Simulation summary

crystal & symmetry & theory & mean interband ε2 from 800 to 2500 nm \\
\hline
Ni$_{6}$BP$_{2}$ & No. 189 & r2SCAN & 27 \\
Mg2Pd8Sn & C2/m & r2SCAN & 38 \\
antiperovskite SnSc$_{3}$C & - & r2SCAN & 7.2 \\
InAg$_{8}$Cu$_{2}$ & No. 12 & r2SCAN & 19 \\
Ga$_{3}$Zr$_{5}$S & No. 193 & r2SCAN & 30 \\
Ba2Mg4GaSi3 & P-4m2 & r2SCAN & 14 \\
Pd$_{4}$As & No. 114 & r2SCAN & 47 \\
Ti$_{3}$HfC$_{2}$ & No. 164 & r2SCAN & 26 \\
SnLaCa & No. 129 & r2SCAN & 12 \\
Zn$_{4}$Pt$_{15}$Pd & No. 123 & r2SCAN & 60 \\
Ta3VIr4 & P2/m & r2SCAN & 31 \\
PdIr$_{8}$ & No. 139 & r2SCAN & 88 \\
Ru$_{3}$Sc$_{3}$GeSi$_{2}$ & No. 189 & r2SCAN & 21 \\
BiRhBa$_{2}$N & No. 123 & r²SCAN+rVV10 & 12 \\
PdMoTa$_{2}$ & No. 123 & r2SCAN & 33 \\
SrZn3Sb3 & P63/m & r²SCAN+rVV10 & 9.9 \\
BiPd$_{6}$Sr$_{2}$Sb & No. 12 & r2SCAN & 22 \\
Au$_{2}$CaSi$_{2}$ & No. 139 & r2SCAN & 16 \\
As$_{3}$Se$_{4}$ & No. 12 & r²SCAN+rVV10 & 40 \\
Bi$_{4}$SnAg$_{3}$Ba$_{2}$ & No. 115 & r²SCAN+rVV10 & 15 \\
Sr2Ir3Ge5 & Ibam & r2SCAN & 30 \\
VTaP & No. 189 & r2SCAN & 42 \\
Ru$_{2}$La$_{2}$CP$_{2}$ & No. 12 & r2SCAN & 24 \\
Sc2TiSnN & P4/mmm & r2SCAN & 29 \\
Hf$_{2}$CaP$_{3}$ & No. 164 & r2SCAN & 13 \\
RuMgSi & No. 69 & r2SCAN & 23 \\
RhLa$_{2}$Ge$_{3}$ & No. 191 & r2SCAN & 21 \\
Th5Sb4As & R-3m & r²SCAN+rVV10 & 8.7 \\
Pt$_{6}$Rh$_{5}$W & No. 71 & r2SCAN & 93 \\
SnCoLa$_{4}$Sb & No. 63 & r2SCAN & 22 \\
ReNd$_{2}$C$_{2}$ & No. 62 & r2SCAN & 22 \\
Sc3NiRu2 & Cmmm & r2SCAN & 30 \\